We ran r2SCAN on LaIrSi2 (space group R-3m) and found that its N_5d(EF) of La in states/(eV·La atom) is 0.44, its N_4f(EF) of La in states/(eV·La atom) is 0.077, its N_5d(EF) of Ir in states/(eV·Ir atom) is 0.34 and its N_3p(EF) of Si in states/(eV·Si atom) is 0.25.

We ran r2SCAN on Hf1 Mn4 Mo1 (space group F-43m) and found that its N_5d(EF) of Hf in states/(eV·Hf atom) is 0.66, its N_4d(EF) of Mo in states/(eV·Mo atom) is 0.81 and its N_3d(EF) of Mn in states/(eV·Mn atom) is 0.44.

We ran r2SCAN on Rh1 Sb1 Sr1 (space group Pnma) and found that its N_4d(EF) of Sr in states/(eV·Sr atom) is 0.34, its N_4d(EF) of Rh in states/(eV·Rh atom) is 0.76, its N_5s(EF) of Sb in states/(eV·Sb atom) is 0.037 and its N_5p(EF) of Sb in states/(eV·Sb atom) is 0.53.

We ran r2SCAN on Ge3 Hf1 La1 (space group P63/mmc) and found that its N_5d(EF) of La in states/(eV·La atom) is 0.17, its N_4f(EF) of La in states/(eV·La atom) is 0.088, its N_5d(EF) of Hf in states/(eV·Hf atom) is 0.39, its N_4s(EF) of Ge in states/(eV·Ge atom) is 0.020 and its N_4p(EF) of Ge in states/(eV·Ge atom) is 0.14.